{"compound": "nickel", "space_group": "Fm-3m, #225", "system": "Ag solute atom at the (111) surface, Ag substituting for a mid-terrace surface Ni atom on unreconstructed vicinal (332), close-packed B-type steps (triangular microfacet), terrace width 11.3 Å, one Ag per 7.3 Å of step", "method": "RPBE on rescaled PBEsol geometries", "Ag magnetic moment [Bohr magnetons]": 0.0}
{"compound": "Ti5Si3", "space_group": "P63/mcm", "system": "Ag migration by the vacancy mechanism, on Ti's site, paired with a vacancy of Ti", "method": "r2SCAN", "local magnetic moment on Ag in the most stable configuration [Bohr magnetons]": 0.0, "relaxation volume in the lowest-energy state [Å^3]": -4.6, "shortest Ag-Si distance in the lowest-energy state [angstrom]": 2.58, "shortest Ag-Ti distance in the lowest-energy state [angstrom]": 3.07}